one platinum atom incorporated on the nickel sublattice of NiSi at 5.0 Å below the Ni/Si-terminated (010) face, axes chosen so that b < a < c by rev-vdW-DF2 → height of the platinum atom over the uppermost atoms of the pristine surface -4.94 Å, Pt off-centering distance 0.06 Å, minimum Pt–Si interatomic distance 2.38 Å, minimum Pt–Ni interatomic distance 2.68 Å, net Bader charge of Pt -1.46 e, maximum host-atom displacement Δr_max 0.16 Å
monoclinic ZrO2, Cl_{O}-Ca_{Zr} associate, net charge 0, electron spin 1/2, host O site with 3 bonds to Zr averaging 2.09 Å, symmetry close to C1 by r2SCAN on HSE06 geometries (remark: this charge is never the stable one) → net spin magnetization summed over all Ca sites 0.00 electrons, net spin magnetization summed over all Cl sites 0.14 electrons, net spin magnetization summed over all O sites 0.88 electrons, net spin magnetization summed over all Zr sites -0.02 electrons
gas-phase protolysis Ni(CH2CHCH2)Cp + HBr → NiCpBr + CH3CHCH2 by ωB97M-V//ωB97X-D3(BJ) (remark: this method missed its lab check on activation energies) → activation enthalpy ΔH‡ at 298 K for the singlet pathway from isolated reactants 63.3 kJ/mol
aqueous-phase [Zn(NH2OH)3(H2O)3]2+, octahedral, singlet, ligand bound by 1 O on N and 2 amine N, protonated at O on N ×2 and amine N; ligand, in any protonation state: hydroxylamine by ωB97M-V/SMD//B3LYP-D4 with no outer waters → Wiberg bond order from Zn to the ligand's O on N 0.14, Wiberg bond index between Zn and the amine N of the ligand 0.15, lowest Zn–OH2 Wiberg bond index 0.08, max Wiberg BO for Zn–aqua bonds 0.09
an adlayer of NO on Ir(100), 1.19 nm² cell by r2SCAN+rVV10//rev-vdW-DF2 → average E_ads at 11.8 adsorbates/nm², negative for exothermic adsorption -2.47 eV, average E_ads at 13.4 adsorbates/nm², negative for exothermic adsorption -2.37 eV
amorphous Ga-Zn-O with Ga:Zn = 1:5, O atom (neighbours Ga at 1.84 Å (which has 4 O), Zn at 1.90 Å (4 O), Zn at 1.96 Å (4 O); 3.99 Å from the defect) at an O vacancy holding two H (charge 0; as two H on metals; the missing O was bonded to 4 Zn; nearest metals Zn at 1.6 Å, Zn at 2.1 Å, Zn at 2.1 Å, Zn at 2.7 Å and Zn at 3.5 Å) by DFT (r2SCAN) (remark: such values missed their lab check; a learned potential made the glass; includes a lasting rearrangement of the glass) → NQCC C_Q for ¹⁷O 4.38 MHz, asymmetry parameter of the nuclear quadrupole interaction 0.49
intermediate of the gas-phase oxidative addition Rh(Me-amd)(CO) + H2S → RhH(Me-amd)(SH)(CO), singlet, with both the old and the new bonds; Me-amd: N,N'-dimethylacetamidinate by ωB97X-D3(BJ) → scissile S–H bond distance 1.49 Å, MBO(S–H) for the bond broken during the reaction 0.67, Rh-S internuclear distance for the bond formed in going from reactants to products 2.37 Å, Rh–S Mayer BO (bond made in the reaction) 0.60, Rh-H internuclear distance for the bond formed in going from reactants to products 1.73 Å, Rh–H Mayer BO (bond made in the reaction) 0.37
the reaction Co(iPr-amd)2* → Co(CH3CH(CH3)NC(CH3)NC(CH3)CH3)(iPr-amd)* + H* on Co/Si-terminated CoSi(100) precovered with 2.6 CH3 per nm², 1.56 nm² cell, iPr-amd: N,N'-diisopropylacetamidinate by harmonic transition-state theory on rev-vdW-DF2 (remark: this method missed its lab check on clean surfaces' barriers; the barrier may be far too high, as the path may not begin at the reactant's lowest pose; may be too fast, as any rise to the separated fragments isn't counted) → log10 of the reactive sticking coefficient at 300 °C, neglecting site blocking by the layer 0.0
A-La2O3, H_{i}-Zr_{La} associate, charge 0, on the O site with 4 La at 2.37 to 2.45 Å, atom: O with 1 Zr at 2.20 Å and 5 La at 2.62 to 3.24 Å, 2.2 Å from the defect by r2SCAN ΔSCF (remark: such values missed their lab check) → O 1s core-level shift relative to the same site in the perfect crystal 0.44 eV, O 1s BE shift referenced to the mean over O sites in the pristine host 0.18 eV, O 1s initial-state CLS vs. the equivalent site in defect-free bulk 0.34 eV, screening contribution to the O 1s binding-energy shift with respect to the corresponding site in the pristine crystal 0.10 eV
amorphous In-Ga-O with In:Ga = 1:5, Ga atom (bonded to 5 O; 3.92 Å from the defect) at an O vacancy (charge 0; the missing O was bonded to 1 In and 2 Ga; nearest metals Ga at 1.4 Å, In at 1.7 Å, Ga at 2.6 Å, Ga at 3.5 Å and Ga at 3.5 Å) by DFT (r2SCAN) (remark: such values missed their lab check; a learned potential made the glass; includes a lasting rearrangement of the glass) → C_Q(⁷¹Ga) 16.5 MHz, asymmetry parameter of the nuclear quadrupole interaction 0.14
bare Co(0001), ordered monolayer of the carboxylic acid C8H8O2 (R-COOH → RCOO* + ½ H2, R = benzyl), 4.76 molecules per nm², 2 per cell by rev-vdW-DF2 (remark: this kind of calculation missed its lab check) → film thickness from the topmost atom of the uncoated substrate to the topmost atom of the monolayer, ignoring hydrogen 7.5 Å
Ge(100)-(2×1) with one SH and one H coadsorbed on each dimer in a non-alternating arrangement along the row, Cl atom (in Cl3Ti; bonded to Ti; accepting an H bond from S; one of 3 alike) of the adsorbed product of the step S-H* + TiCl4 → S-TiCl3* + HCl, adsorbed at a surface density of 0.78 × 10¹⁴ per cm² by r2SCAN on r2SCAN+rVV10 geometries (remark: the product may have lower forms; less sure, as electrons probably drifted into a level that the hole pulls down) → q_Bader(Cl) with the core hole (hole charge included) 0.07 e, Bader electrons gained by the adsorbate upon core-hole creation (overestimates the charge transfer) 0.30
*CHCF2 → *CCF2 + *H over Rh(100) by optB88-vdW//rev-vdW-DF2 (remark: not checked against measurements) → reaction energy for separately adsorbed reactants and products -0.34 eV
wurtzite ZnO in P63mc, Ag on Zn's site, charge -1 by DFT (PBEsol) → nearest-neighbor Ag–O distance 2.23 Å, silver–oxygen separation for the 2nd through 4th closest neighboring oxygen atoms 2.28 Å
beta-Ga2O3 in C2/m, Ag on Ga's site, charge -1, spin 1/2, on the Ga site with 6 O at a mean 2.00 Å, about C1 symmetry, nucleus: Ga with 6 O at 1.95 to 2.10 Å, 3.14 Å from the atom with the most spin by hybrid DFT (HSE06) (remark: the isotropic part lacks core polarization) → smallest-magnitude principal value of the ⁶⁹Ga hyperfine tensor -19.7 MHz, gallium-69 hyperfine parameter along the principal axis of second-strongest coupling -19.7 MHz, ⁶⁹Ga principal hyperfine coupling constant (largest in magnitude) -20.3 MHz
a-In–Ga–Zn–O with cation ratio In:Ga:Zn = 2:3:1, O atom (neighbours Zn at 1.96 Å (which has 4 O), In at 2.06 Å (5 O), In at 2.10 Å (5 O); 2.63 Å from the defect) at an O vacancy (charge 0; the missing O was bonded to 2 Ga and 1 Zn; nearest metals Ga at 1.5 Å, Zn at 1.8 Å, In at 2.5 Å, Ga at 3.0 Å and Zn at 3.2 Å), broadening = 1 eV, energy calibrated to expt. ZnO peak by LAK with a full core hole on r2SCAN geometries (remark: such values missed their lab check; a learned potential made the glass) → oxygen K-edge photoabsorption onset (defined by σ reaching 0.25 Mb) 530.90 eV, centre of gravity of the oxygen K-edge X-ray absorption spectrum over 528–548 eV 538.52 eV, energy position of peak 1 of 3 in the O K-edge X-ray absorption near-edge structure 533.1 eV, E_peak (O K-edge XAS, 2nd of 3 peaks) 537.0 eV, energy of the 3rd of 3 peaks in the O K-edge XAS spectrum 539.8 eV
clean (10-10) surface of GaN, C atom (in C4H13N2Si; bonded to 3 H and N; C-N 1.49 Å; one of 2 alike) of reacted SiH(NMe2)3 (split into C4H13N2Si (on Ga and N) and C2H6N (on Ga)), adsorbed at a surface density of 1.01 × 10¹⁴ per cm² by PBEsol ΔSCF on r2SCAN+rVV10 geometries (remark: not checked against measurements; other products may be lower) → ΔE_B(C 1s) relative to gas-phase 3DMAS (C bound to 3 H and N) -0.13 eV
pristine Mo(110), band of the antisymmetric C-H stretch of CH3 bonded to three Mo (one mode per cell) at the reacting site after the step GaMe3 → GaMe2* + Me*, cell area 1.1 nm² by rev-vdW-DF2 (remark: not checked against measurements; the product may have lower forms) → out-of-plane IR intensity per cell 0.0 km/mol
gaseous CuH(vtms), name: hydrido(vinyltrimethylsilane)copper by binary-encounter-Bethe (BEB) theory on G0W0 levels//ωB97X-D3(BJ) (remark: not checked against measurements) → maximum total EI cross section 21.6 Å², electron kinetic energy at the ionisation cross-section peak (E_peak) 80 eV
substitutional Cl on a Si site at the C54 TiSi2(001)/bcc Ta(110) coincidence interface, area per solute atom 1.18 nm², surface unit cell ratio 6:15, rotation angle 10.7°, Ta strain 1.6% and 0.2%, axis convention a < b < c by DFT (PBEsol) (remark: the same calculation in r2SCAN missed its lab check; an idealized interface, with no sites tried inside the Ta; the conductor would break within itself first) → Rice-Wang change in work of separation per solute atom, solute on the TiSi2 fracture surface (negative if embrittling) -2.30 eV
a-Al2O3 with OH coverage of 7.2 nm⁻², N atom (in C8H25N4Zr; bonded to H, 2 C and Zr) of reacted Zr(NMe2)4 (turned into C8H25N4Zr (with H from the slab, on O)), adsorbed at a surface density of 0.45 × 10¹⁴ per cm² by r2SCAN+rVV10 (remark: one small patch, and a learned potential made the glass; the surface is metastable, as it has a lower form; other products may be lower) → N–H bond length 1.02 Å, minimum N–C bond length 1.46 Å, largest bond length d(N–C) 1.47 Å, N–Zr bond length 2.58 Å, height above the topmost non-hydrogen atom of the adsorbate-free surface 0.5 Å
amorphous In-Zn-O with In:Zn = 1:5, O atom (bonded to 4 Zn; 3.19 Å from the defect) at an O vacancy (charge +2; the missing O was bonded to 4 Zn; nearest metals Zn at 2.2 Å, Zn at 2.2 Å, Zn at 2.3 Å, Zn at 2.6 Å and In at 2.9 Å) by DFT (r2SCAN) (remark: not checked against measurements; a learned potential made the glass; without the cell's charged background, about 0.2 eV higher per unit of positive charge; with the core hole its sign may differ) → initial-state O 1s core-level shift (CLS) from the mean O binding energy in the defect-free film 0.45 eV, ΔE_B(O 1s, initial state) with respect to the same site in the defect-free cell 0.17 eV
HfO2:Ba (Pca2₁, 6.25% cation-site substitution, 3.12% of O sites vacant for charge balance), (111) thin film under -2% biaxial strain, one quasirandom Hf30Ba2O62 supercell by HSE06 on r2SCAN+rVV10 geometries (remark: not checked against measurements) → computed band gap E_g (counting any defect levels) 5.46 eV
a-In–Ga–Zn–O with cation ratio In:Ga:Zn = 1:3:6, Ga atom (neighbours O at 1.82, 1.84, 1.85 and 1.91 Å; nearest metal Ga at 3.02 Å), pristine structure from quench run 8 by DFT (r2SCAN) (remark: not checked against measurements; a learned potential made the glass) → initial-state Ga 1s core-level shift (CLS) from the mean Ga binding energy in the defect-free film 0.01 eV
zero-bias junction of w-Al0.86Sc0.14N(0001) with N-terminated VN(111) on both sides, 8 cation layers thick, ordered alloy with minority cations in zigzag chains, rock-salt VN strained to match the film, abrupt interfaces, single domain by PBEsol on r2SCAN+rVV10 geometries (remark: the same calculation in HSE06 missed its lab check; an electrode reconstructed) → electron injection barrier at the electrode from which the polarization points away 2.40 eV, Φ_n (P pointing toward the interface) 2.53 eV, hole barrier height for polarization directed away from the interface 0.99 eV, hole injection barrier at the electrode to which the polarization points 0.86 eV
the reaction Pt(MeCp)* → Pt(cyclo[C(CH2)CHCHCHCH])* + H* on Pt(111) by optB88-vdW//rev-vdW-DF2 (remark: the same calculation in rev-vdW-DF2 missed its lab check; the barrier may be too low, as DFT didn't follow the whole path) → barrier height from the adsorbed reactant to the transition state 0.78 eV
Y interstitial in a-Pd80Si20, starting positions at the largest voids, after relaxation, mean over sites by PBEsol on r2SCAN geometries (remark: not checked against measurements; a learned potential made the glass) → formation energy in the Y-rich limit (bulk Y reference) -1.92 eV, transition-state solution energy for the easiest hop, relative to bulk yttrium -0.89 eV
otherwise bare Si(001)-(2×1) strained −3.0% in plane, reaction SiH3* → SiH2* + H* (decomposition of an adsorbed fragment; the group's H moves to a surface Si atom that is three or more bonds from its site, and its Si atom bonds to a surface Si atom that is two bonds from its site) at the two atoms of one dimer (Si-SiH3 and Si-H), 2.22 nm² surface cell by r2SCAN+rVV10 (remark: this method missed its lab check on barriers; a state with two lone dangling bonds may have a lower, spin-polarized form) → energy barrier 1.02 eV, energy barrier of the reverse step 1.64 eV
c-BN, point defect Mg_{i}, zero net charge by DFT (r2SCAN) → nearest-neighbor Mg–N distance 1.77 Å, bond-stretching force constant k between Mg and its nearest N neighbor 24.6 eV/Å², nearest-neighbor Mg–B distance 1.85 Å, bond-stretching force constant k between Mg and its nearest B neighbor 20.5 eV/Å², distance from Mg to each of its 2nd to 3rd closest N neighbors 1.86 Å, Mg–N stretching force constant for the 2nd to 3rd nearest N atoms 14.5 eV/Å²
ligand-exchange pathway from SiF4 + AlI3 to SiF3I + AlFI2 in the gas phase by transition-state theory with Eckart tunneling on ωB97M-V//ωB97X-D3(BJ) (remark: not checked against measurements) → log₁₀ of the rate coefficient in cm³ molecule⁻¹ s⁻¹ at 100 °C in the high-pressure limit -20.2, log₁₀ of the rate coefficient in cm³ molecule⁻¹ s⁻¹ at 200 °C in the high-pressure limit -19.0, log₁₀ of the rate coefficient in cm³ molecule⁻¹ s⁻¹ at 300 °C in the high-pressure limit -18.2, log₁₀ of the rate coefficient in cm³ molecule⁻¹ s⁻¹ at 400 °C in the high-pressure limit -17.6
free-standing HfO2 slab (parent phase: polar orthorhombic Pca21, orientation: (111), cation layers: 5), P ∥ c, 4 × (O → 2 F) per face, 45 Å² cell by LDA on r2SCAN+rVV10 geometries (remark: not checked against measurements) → E_vac at the face with positive polarisation charge referenced to E_vac at the face with negative polarisation charge -0.45 eV
ligand-exchange pathway from AlF3 + BBr3 to AlBrF2 + BBr2F in the gas phase by ωB97M-V//ωB97X-D3(BJ) (remark: not checked against measurements) → 298 K enthalpy of the transition structure for elementary step 2 of 2 on the singlet PES relative to infinitely separated reactants -76.2 kJ/mol